Relaxed structures from a DFT study of Zr on Al's site near the interface of amorphous ZrO2 on amorphous Al2O3

They can include metastable forms and reference structures, such as a clean host or a free molecule. Learned potentials proposed many of the starting structures, and made any amorphous part.

A periodic cell (Al51O158Zr41, charge -1), relaxed in HSE06:
250
Lattice="11 0 0 0 11 0 0 0 23.5601" pbc="T T T"
Al 3.271 7.114 0.037
O 0.689 4.479 0.103
Al 7.736 5.653 0.058
Zr 0.018 6.523 0.143
Zr 4.584 2.263 0.439
Zr 1.07 9.434 0.376
O 9.593 3.058 0.497
O 3.724 5.382 0.494
O 2.256 0.127 0.567
O 7.127 7.208 0.602
Zr 8.078 1.798 0.816
O 10.079 8.248 1.039
Zr 8.053 8.892 1.018
Zr 4.444 9.983 0.994
O 1.655 7.513 1.219
O 4.355 7.742 1.386
O 8.543 10.944 1.418
O 0.821 1.914 1.661
O 7.417 4.92 1.668
O 6.285 9.78 1.685
Zr 5.308 5.779 1.913
O 4.324 1.065 1.979
O 4.972 3.678 2.03
Zr 10.94 3.781 2.149
O 10.268 5.829 2.086
O 0.76 9.714 2.376
O 6.918 1.614 2.577
O 3.311 9.849 2.64
Zr 2.058 0.564 2.756
O 1.578 4.261 3.017
Zr 10.61 7.96 3.061
O 8.474 8.888 3.095
Zr 2.929 7.91 3.202
O 3.864 6.117 3.328
Zr 7.349 10.746 3.346
Zr 8.209 5.234 3.522
O 6.585 6.579 3.477
Zr 5.146 2.409 3.629
O 9.456 3.499 3.579
O 1.252 6.942 3.903
O 3.254 1.625 4.077
O 8.95 0.55 4.332
O 6.964 3.849 4.383
O 9.384 6.854 4.386
O 0.978 0.622 4.453
Zr 2.571 4.953 4.546
O 6.178 9.561 4.51
O 4.377 3.972 4.709
Zr 7.484 7.916 4.918
O 10.971 8.852 4.931
O 3.474 8.412 5.032
O 6.399 1.474 5.135
Zr 8.367 2.367 5.12
O 1.772 3.344 5.567
Zr 10.409 10.71 5.589
O 7.562 5.894 5.795
O 8.658 9.335 5.817
Zr 2.329 1.345 5.947
Zr 10.96 7.034 6.048
O 4.157 0.29 6.12
Zr 5.729 4.862 6.073
O 1.657 5.859 6.223
Zr 4.736 9.329 6.236
O 10.143 1.772 6.313
O 10.257 5.035 6.274
O 4.224 6.047 6.546
O 6.498 8.263 6.672
O 1.29 10.788 6.754
O 8.058 3.236 6.898
O 4.919 3.248 7.173
Zr 0.809 4.034 7.231
O 7.765 0.73 7.322
Zr 5.702 1.319 7.274
O 1.115 8.032 7.472
Zr 8.58 5.089 7.575
Zr 7.806 9.673 7.624
O 9.587 7.056 7.693
O 9.919 10.405 7.672
O 1.786 2.312 7.819
Zr 2.874 6.889 7.845
O 5.83 10.331 7.944
O 6.508 5.107 8.018
O 3.789 8.686 8.018
Zr 9.409 1.611 8.244
Zr 0.76 9.833 8.426
O 3.95 0.923 8.551
O 10.199 3.647 8.565
O 1.64 5.286 8.619
O 6.253 2.243 9.092
Zr 5.201 4.008 9.117
O 8.217 8.766 9.385
O 0.085 0.972 9.452
O 4.229 5.922 9.495
O 8.685 5.444 9.62
Zr 2.409 1.615 9.676
Zr 4.476 10.257 9.732
O 2.168 10.377 9.738
Zr 9.54 7.321 9.753
O 3.329 3.496 9.981
O 0.03 8.711 10.05
O 2.338 7.311 10.176
O 8.785 2.363 10.273
O 5.855 8.627 10.339
O 6.272 0.045 10.534
Zr 2.293 5.237 10.535
Zr 9.835 4.117 10.798
O 3.942 0.859 11.001
Zr 6.882 1.879 11.002
O 6.058 3.885 11.003
Zr 4.565 7.309 11.018
O 0.922 3.815 11.065
O 10.587 6.044 11.177
Zr 7.574 9.687 11.185
Zr 10.176 0.778 11.279
O 3.613 9.075 11.397
Zr 1.55 8.887 11.51
O 1.657 1.305 11.695
O 8.802 7.872 11.789
O 3.398 5.966 12.149
O 8.234 0.558 12.188
O 6.294 6.505 12.169
O 8.462 4.427 12.336
Al 6.698 4.782 12.334
O 10.871 10.266 12.355
O 10.369 2.487 12.521
Al 3.175 0.589 12.559
Al 10.175 7.004 12.621
O 0.786 7.643 12.844
Zr 1.305 2.836 12.922
O 6.382 2.096 13.001
Al 7.478 7.392 13.196
O 7.067 9.134 13.174
O 2.129 10.251 13.38
O 4.615 10.909 13.416
O 1.782 4.638 13.666
Al 7.952 1.281 13.838
O 3.208 1.959 13.82
Al 2.898 6.211 13.847
O 8.973 6.441 13.851
O 6.686 4.589 14.104
O 3.637 7.969 14.059
Al 0.332 10.647 14.053
Al 5.25 1.4 14.203
Al 8.497 4.568 14.287
Al 3.648 9.76 14.369
O 9.506 0.441 14.56
O 8.598 2.789 14.586
O 0.837 1.479 14.697
O 4.389 5.668 14.746
Al 6.767 9.694 14.845
O 6.739 0.466 14.866
O 6.697 7.32 14.933
Al 10.155 2.151 15.168
Al 4.88 7.397 15.222
O 10.595 4.146 15.306
Al 5.43 4.423 15.319
Al 1.308 4.684 15.436
O 1.979 6.32 15.4
O 0.044 9.606 15.404
O 5.137 9.317 15.548
O 5.134 2.654 15.622
Al 2.494 1.602 15.72
O 3.299 10.965 15.724
O 8.216 9.216 15.791
O 2.303 3.41 16.098
O 8.353 5.268 16.073
Al 8.143 7.404 16.095
Al 9.366 10.592 16.327
O 9.904 7.159 16.503
Al 10.096 5.349 16.693
Al 0.037 8.506 16.75
O 9.948 1.476 16.765
O 4.196 7.268 16.893
O 5.787 4.869 17.056
Al 2.45 6.468 17.102
Al 4.344 10.332 17.105
O 0.79 5.395 17.31
Al 5.539 2.328 17.37
O 7.259 2.896 17.544
Al 7.518 4.715 17.546
O 1.526 7.936 17.535
O 2.619 1.597 17.607
O 8.025 0.126 17.668
O 5.388 0.653 17.722
O 7.252 7.19 17.66
O 10.288 9.812 17.733
Al 8.597 1.766 17.788
Al 2.544 3.382 17.902
Al 5.525 7.639 18.012
O 9.651 4.492 18.204
O 3.151 5.176 18.151
O 5.443 9.335 18.175
O 2.909 10.114 18.231
O 4.434 3.166 18.579
Al 4.869 4.972 18.651
Al 6.746 10.444 18.712
Al 2.069 8.794 18.951
O 1.16 3.5 19.06
Al 2.671 0.599 19.196
Al 0.207 4.984 19.151
O 7.587 5.183 19.257
Al 10.621 10.466 19.336
O 9.089 2.172 19.389
O 5.229 6.586 19.353
Al 7.94 7.106 19.416
O 0.851 0.697 19.545
O 7.563 9.016 19.585
O 9.641 7.034 19.669
Al 8.801 3.947 19.835
O 0.6 9.098 19.873
O 1.079 6.278 20.06
O 2.98 7.975 20.174
O 6.654 0.506 20.259
O 2.744 2.017 20.307
Al 0.977 2.292 20.343
Al 3.951 3.233 20.547
O 5.316 4.464 20.471
Al 10.966 7.602 20.576
O 3.7 10.659 20.639
O 9.439 10.896 20.554
Al 8.204 1.35 20.73
O 10.295 4.282 20.747
Al 2.648 6.321 20.957
O 7.83 3.132 21.126
O 7.17 7.103 21.094
Al 5.696 6.132 21.173
O 2.914 4.521 21.287
Al 7.183 8.846 21.29
Al 5.192 0.336 21.396
Al 3.909 8.935 21.365
O 5.014 2.269 21.595
O 5.593 9.435 21.698
Al 6.331 3.513 21.865
O 4.271 6.964 21.905
O 0.42 2.365 22.051
O 0.052 8.04 22.301
Al 9.473 10.663 22.292
O 8.387 1.026 22.496
Al 10.319 3.832 22.537
O 8.345 9.323 22.549
O 6.395 5.135 22.588
O 1.911 6.328 22.61
O 9.372 5.47 22.965
O 3.074 8.932 23.026
Al 2.45 4.533 23.072
O 10.996 10.934 23.084
O 4.984 0.388 23.186
O 2.716 2.757 23.404
Al 1.214 1.51 23.49
O 6.52 2.728 23.516

A periodic cell (Al51O158Zr41, charge -2, net moment 1 μB), relaxed in HSE06:
250
Lattice="11 0 0 0 11 0 0 0 23.5601" pbc="T T T"
Al 3.275 7.116 0.038
O 0.697 4.48 0.102
Al 7.742 5.657 0.067
Zr 0.025 6.525 0.147
Zr 4.59 2.268 0.44
Zr 1.071 9.437 0.383
O 9.599 3.06 0.499
O 3.726 5.383 0.49
O 2.259 0.127 0.566
O 7.139 7.215 0.601
Zr 8.081 1.799 0.817
O 10.084 8.248 1.045
Zr 8.059 8.901 1.03
Zr 4.443 9.985 0.993
O 1.664 7.516 1.215
O 4.362 7.742 1.384
O 8.547 10.947 1.408
O 0.829 1.917 1.662
O 7.421 4.922 1.674
O 6.283 9.787 1.688
Zr 5.311 5.776 1.916
O 4.311 1.07 1.977
O 4.974 3.677 2.021
O 10.291 5.83 2.081
Zr 10.944 3.784 2.157
O 0.764 9.717 2.378
O 6.904 1.611 2.549
O 3.314 9.848 2.639
Zr 2.065 0.566 2.764
O 1.574 4.254 3.038
Zr 10.618 7.949 3.069
O 8.465 8.891 3.098
Zr 2.938 7.905 3.204
O 3.863 6.11 3.324
Zr 7.323 10.753 3.364
Zr 8.198 5.223 3.546
O 6.573 6.573 3.473
Zr 5.146 2.406 3.628
O 9.453 3.493 3.577
O 1.263 6.936 3.896
O 3.264 1.612 4.092
O 8.955 0.531 4.309
O 6.951 3.822 4.376
O 9.386 6.848 4.375
O 0.983 0.619 4.455
O 6.173 9.541 4.513
Zr 2.571 4.955 4.568
O 4.376 3.972 4.692
Zr 7.487 7.915 4.914
O 10.975 8.838 4.931
O 3.481 8.403 5.029
O 6.408 1.416 5.08
Zr 8.368 2.339 5.119
O 1.793 3.34 5.585
Zr 10.405 10.701 5.589
O 7.573 5.875 5.752
O 8.66 9.322 5.817
Zr 2.33 1.328 5.967
O 4.157 0.26 6.126
Zr 5.73 4.862 6.055
Zr 10.957 7.03 6.069
O 1.655 5.862 6.237
O 10.128 1.744 6.295
O 10.27 5.031 6.265
Zr 4.731 9.295 6.266
O 4.211 6.024 6.549
O 6.503 8.242 6.675
O 1.281 10.765 6.75
O 8.052 3.218 6.881
O 4.951 3.225 7.134
O 7.754 0.716 7.284
Zr 5.69 1.291 7.275
Zr 0.819 4.024 7.257
O 1.116 8.023 7.489
Zr 8.598 5.067 7.567
Zr 7.809 9.661 7.633
O 9.586 7.048 7.693
O 9.908 10.393 7.669
O 1.767 2.281 7.819
Zr 2.858 6.856 7.884
O 6.523 5.109 7.975
O 3.795 8.658 8.034
O 5.835 10.31 7.961
Zr 9.389 1.592 8.245
Zr 0.743 9.828 8.438
O 10.175 3.636 8.527
O 3.933 0.898 8.552
O 1.66 5.254 8.632
O 6.244 2.214 9.08
Zr 5.236 3.999 9.088
O 0.082 0.956 9.441
O 8.208 8.747 9.392
O 4.272 5.899 9.496
O 8.663 5.436 9.595
Zr 2.381 1.608 9.709
Zr 4.46 10.258 9.746
O 2.158 10.36 9.733
Zr 9.522 7.29 9.773
O 3.382 3.459 9.866
O 0.033 8.677 10.048
O 8.746 2.363 10.222
O 2.362 7.257 10.194
O 5.852 8.635 10.362
O 6.241 0.046 10.565
Zr 2.382 5.125 10.572
Zr 9.824 4.087 10.807
O 0.892 3.792 10.906
O 3.906 0.863 11.008
Zr 6.878 1.876 10.999
O 6.058 3.882 10.99
Zr 4.548 7.3 11.01
O 10.525 6.026 11.21
Zr 7.557 9.681 11.182
Zr 10.19 0.795 11.288
O 3.595 9.071 11.393
Zr 1.542 8.864 11.508
O 1.599 1.247 11.712
O 8.789 7.88 11.799
O 8.235 0.567 12.18
O 3.436 5.988 12.182
O 6.287 6.502 12.173
Al 6.676 4.777 12.337
O 10.342 2.557 12.352
O 8.433 4.441 12.352
O 10.856 10.256 12.36
Al 3.144 0.594 12.572
Al 10.158 7.005 12.638
Zr 1.347 2.939 12.839
O 0.776 7.637 12.854
O 6.381 2.109 12.999
Al 7.46 7.395 13.199
O 7.055 9.139 13.178
O 2.124 10.242 13.399
O 4.612 10.898 13.403
O 1.728 4.731 13.664
Al 7.952 1.298 13.833
O 3.271 1.952 13.848
Al 2.881 6.242 13.86
O 8.957 6.46 13.875
Al 0.35 10.663 14.05
O 6.665 4.588 14.116
O 3.629 7.983 14.085
Al 5.217 1.417 14.182
Al 8.476 4.577 14.278
Al 3.649 9.77 14.375
O 9.51 0.461 14.548
O 8.635 2.803 14.561
O 0.862 1.462 14.702
O 4.368 5.679 14.774
Al 6.764 9.717 14.842
O 6.732 0.486 14.86
O 6.685 7.317 14.94
Al 10.194 2.165 15.165
Al 4.874 7.404 15.236
O 10.601 4.157 15.349
Al 5.412 4.432 15.33
Al 1.304 4.706 15.429
O 1.97 6.347 15.43
O 0.025 9.624 15.41
O 5.136 2.666 15.637
O 5.146 9.325 15.562
Al 2.502 1.616 15.687
O 3.31 10.97 15.732
O 8.215 9.225 15.783
O 2.306 3.434 16.088
O 8.35 5.272 16.079
Al 8.142 7.408 16.084
Al 9.385 10.597 16.306
O 9.902 7.167 16.509
Al 10.096 5.356 16.704
O 9.952 1.481 16.758
Al 0.036 8.514 16.751
O 4.193 7.284 16.912
O 5.785 4.882 17.067
Al 2.445 6.481 17.123
Al 4.353 10.338 17.105
O 0.787 5.42 17.344
Al 5.54 2.333 17.373
O 7.262 2.903 17.549
Al 7.515 4.722 17.548
O 1.523 7.955 17.548
O 2.626 1.615 17.597
O 8.028 0.131 17.668
O 5.392 0.66 17.735
O 7.256 7.203 17.661
O 10.287 9.818 17.737
Al 8.602 1.769 17.782
Al 2.542 3.396 17.891
Al 5.531 7.649 18.018
O 9.653 4.496 18.214
O 3.153 5.185 18.164
O 5.446 9.343 18.188
O 2.915 10.127 18.235
O 4.438 3.175 18.587
Al 4.872 4.981 18.657
Al 6.751 10.453 18.712
Al 2.073 8.813 18.959
O 1.165 3.507 19.062
Al 2.671 0.618 19.181
Al 0.213 4.994 19.153
O 7.591 5.192 19.258
Al 10.621 10.475 19.335
O 9.094 2.174 19.385
O 5.236 6.595 19.359
Al 7.945 7.116 19.415
O 0.852 0.708 19.537
O 7.57 9.025 19.589
O 9.645 7.045 19.676
Al 8.806 3.952 19.831
O 0.604 9.112 19.884
O 1.081 6.285 20.071
O 2.982 7.983 20.176
O 6.659 0.51 20.263
O 2.746 2.02 20.309
Al 0.98 2.298 20.343
Al 3.955 3.237 20.541
O 5.32 4.473 20.476
Al 10.971 7.613 20.582
O 3.705 10.664 20.644
O 9.444 10.902 20.557
Al 8.208 1.356 20.728
O 10.299 4.283 20.752
Al 2.654 6.327 20.958
O 7.83 3.137 21.117
O 7.176 7.111 21.095
Al 5.704 6.139 21.176
O 2.918 4.525 21.284
Al 7.19 8.853 21.293
Al 5.196 0.341 21.397
Al 3.914 8.943 21.366
O 5.017 2.274 21.591
O 5.598 9.438 21.701
Al 6.334 3.519 21.864
O 4.275 6.968 21.905
O 0.426 2.367 22.053
O 0.056 8.047 22.306
Al 9.475 10.671 22.297
O 8.391 1.036 22.493
Al 10.324 3.834 22.542
O 6.404 5.141 22.589
O 1.916 6.331 22.609
O 8.35 9.33 22.552
O 9.377 5.472 22.969
O 3.079 8.935 23.026
Al 2.455 4.535 23.069
O 10.999 10.939 23.087
O 4.992 0.392 23.188
O 2.722 2.759 23.401
Al 1.219 1.512 23.493
O 6.525 2.732 23.509

A periodic cell (Al52O158Zr40), relaxed in r2SCAN:
250
Lattice="11 0 0 0 11 0 0 0 23.5601" pbc="T T T"
Al 7.715 5.738 0.048
Al 3.261 7.165 0.027
O 0.675 4.545 0.114
Zr 0.002 6.606 0.116
Zr 4.555 2.274 0.398
Zr 1.081 9.505 0.395
O 9.573 3.122 0.511
O 3.693 5.428 0.493
O 2.264 0.195 0.589
O 7.081 7.28 0.602
Zr 8.086 1.816 0.808
O 10.08 8.338 1.014
Zr 8.034 8.973 1.007
Zr 4.458 10.007 1.03
O 1.63 7.557 1.262
O 4.338 7.79 1.386
O 8.57 10.974 1.434
O 7.394 4.973 1.637
O 0.819 1.981 1.667
O 6.293 9.849 1.749
Zr 5.287 5.823 1.88
O 4.321 1.101 1.991
O 4.94 3.706 2.006
O 10.221 5.924 2.108
Zr 10.98 3.853 2.151
O 0.755 9.78 2.421
O 6.952 1.635 2.617
O 3.307 9.89 2.687
Zr 2.083 0.638 2.777
Zr 10.568 8.026 3.041
O 1.572 4.322 3.122
O 8.486 8.921 3.096
Zr 2.891 7.952 3.222
O 3.855 6.163 3.345
Zr 8.216 5.324 3.44
O 6.585 6.675 3.437
Zr 7.384 10.766 3.455
Zr 5.171 2.437 3.575
O 9.473 3.612 3.569
O 1.191 7.009 4.005
O 3.291 1.663 4.119
O 9.07 0.703 4.198
O 6.915 3.902 4.252
O 9.355 6.93 4.413
O 1.004 0.761 4.488
O 6.067 9.516 4.487
Zr 2.625 5.016 4.642
O 4.386 3.968 4.717
Zr 7.447 7.941 4.897
Zr 8.348 2.478 4.993
O 10.896 8.946 4.963
O 6.491 1.413 5.15
O 3.385 8.424 5.091
Zr 10.429 10.823 5.506
O 1.837 3.395 5.692
O 8.471 9.665 5.662
O 7.491 5.944 5.764
Zr 2.415 1.399 6.021
Zr 10.995 7.118 6.016
O 4.216 0.308 6.118
Zr 5.736 4.794 6.075
Zr 4.721 9.34 6.216
O 10.059 1.914 6.296
O 10.229 5.182 6.335
O 1.656 5.881 6.314
O 4.195 6.007 6.528
O 7.781 3.385 6.713
O 6.522 8.281 6.709
O 1.363 10.82 6.734
O 4.809 3.223 7.212
Zr 5.749 1.371 7.3
Zr 0.766 4.097 7.279
Zr 8.469 5.187 7.498
O 1.092 8.026 7.527
O 9.36 7.377 7.599
Zr 7.829 9.682 7.577
O 9.976 10.466 7.594
O 7.819 0.778 7.652
O 1.559 2.3 7.933
Zr 2.881 6.836 7.932
O 5.832 10.355 7.941
O 6.442 5.108 8.064
O 3.765 8.699 8.082
Zr 9.57 1.6 8.224
O 9.946 3.692 8.434
Zr 0.829 9.878 8.402
O 3.872 0.993 8.523
O 1.586 5.258 8.749
O 6.212 2.28 9.137
Zr 5.106 4.023 9.16
O 4.315 5.992 9.4
O 8.647 5.652 9.531
O 8.435 9.212 9.505
O 0.015 0.789 9.578
Zr 9.549 7.503 9.675
Zr 4.458 10.282 9.662
Zr 2.345 1.705 9.774
O 2.196 10.407 9.782
O 0.116 8.694 10.012
O 3.21 3.571 10.13
O 8.855 2.199 10.289
O 2.317 7.189 10.285
O 5.958 8.543 10.398
O 6.33 0.036 10.518
Zr 9.677 4.196 10.57
O 0.542 3.456 10.679
Zr 1.908 5.091 10.821
O 3.989 0.891 10.985
Zr 6.879 1.886 11.031
O 6.018 3.877 11.045
Zr 4.534 7.191 10.991
O 10.696 5.963 11.114
O 3.695 9.035 11.299
Zr 7.434 9.56 11.292
Zr 10.411 1.046 11.541
Zr 1.62 8.843 11.459
O 8.833 7.852 11.701
O 1.696 1.358 11.823
O 8.35 0.535 12.154
O 8.482 4.278 12.25
O 3.373 5.885 12.179
O 6.295 6.438 12.218
O 10.959 10.313 12.325
Al 6.737 4.718 12.382
Al 3.267 0.545 12.538
Al 10.187 6.956 12.555
O 0.796 7.601 12.778
O 6.385 2.018 13.031
O 10.689 2.277 13.121
Al 1.534 2.427 13.239
O 1.643 4.203 13.222
Al 7.457 7.279 13.289
O 7.088 9.045 13.254
O 2.283 10.137 13.294
O 4.699 10.863 13.407
O 8.973 6.383 13.746
Al 7.922 1.204 13.861
O 3.243 1.877 13.86
Al 3.11 6.281 13.853
Al 0.586 10.41 14.019
O 6.801 4.533 14.139
O 3.757 7.946 14.071
Al 5.234 1.372 14.275
Al 8.657 4.504 14.353
Al 3.742 9.734 14.39
O 9.4 0.23 14.633
O 8.643 2.689 14.579
O 0.97 1.09 14.77
O 4.493 5.636 14.763
O 6.723 0.414 14.921
Al 10.212 1.844 14.931
Al 1.173 4.575 14.877
Al 6.793 9.649 14.924
O 6.736 7.271 14.999
O 10.444 4.519 15.092
O 1.978 6.096 15.213
O 0.336 9.225 15.183
Al 4.957 7.363 15.303
Al 5.543 4.389 15.361
O 5.175 9.262 15.612
O 5.153 2.639 15.665
O 3.398 10.947 15.742
Al 2.461 1.506 15.785
O 1.871 3.293 15.858
O 8.181 9.178 15.926
O 8.331 5.349 16.102
Al 8.135 7.354 16.215
Al 9.221 10.631 16.399
O 9.906 7.178 16.589
O 10.008 1.541 16.676
Al 10.129 5.386 16.672
Al 0.097 8.481 16.681
O 4.159 7.214 16.899
Al 2.4 6.32 16.998
O 5.839 4.871 17.075
Al 4.386 10.286 17.147
Al 5.609 2.292 17.428
O 0.794 5.337 17.387
O 7.328 2.901 17.509
O 1.586 7.863 17.462
O 2.595 1.774 17.598
Al 7.582 4.714 17.587
O 10.389 9.88 17.572
O 8.097 0.2 17.744
O 5.465 0.59 17.703
Al 2.005 3.535 17.673
O 7.196 7.185 17.744
Al 8.722 1.867 17.77
O 3.169 4.941 17.919
Al 5.45 7.577 18.084
O 9.563 4.509 18.166
O 2.888 10.178 18.202
O 5.428 9.284 18.27
Al 4.857 4.85 18.614
Al 6.767 10.448 18.727
O 4.718 3.061 18.752
Al 2.087 8.787 18.869
O 0.943 3.53 19.099
Al 2.666 0.674 19.186
Al 0.062 5.092 19.241
Al 10.622 10.492 19.245
O 7.55 5.192 19.311
O 9.137 2.214 19.416
O 5.055 6.486 19.363
Al 7.964 7.096 19.44
O 0.844 0.718 19.5
O 9.688 6.939 19.647
O 7.654 9.04 19.585
O 0.575 9.092 19.739
Al 8.742 3.957 19.884
O 1.107 6.316 20.059
O 2.97 8.042 20.163
O 6.67 0.51 20.266
O 2.689 2.07 20.315
Al 0.929 2.296 20.347
Al 3.962 3.227 20.515
Al 10.987 7.642 20.544
O 9.472 10.905 20.512
O 5.308 4.473 20.585
O 3.699 10.723 20.624
Al 8.216 1.359 20.724
O 10.194 4.402 20.798
Al 2.67 6.369 20.949
O 7.791 3.117 21.145
O 7.117 7.133 21.062
Al 5.654 6.137 21.187
O 2.9 4.56 21.261
Al 7.179 8.879 21.273
Al 5.199 0.37 21.395
Al 3.888 9.002 21.354
O 4.979 2.263 21.635
O 5.586 9.465 21.672
Al 6.298 3.546 21.884
O 4.255 7.017 21.919
O 0.37 2.427 22.05
Al 9.51 10.664 22.25
O 0.04 8.124 22.256
O 8.422 1.029 22.489
O 8.352 9.345 22.526
Al 10.284 3.893 22.555
O 6.38 5.178 22.628
O 1.896 6.391 22.602
Al 2.432 4.579 23.039
O 9.354 5.556 22.988
O 3.052 8.983 23.028
O 0.017 10.991 23.067
O 5.005 0.383 23.2
O 2.678 2.804 23.391
Al 1.196 1.565 23.483
O 6.506 2.75 23.535
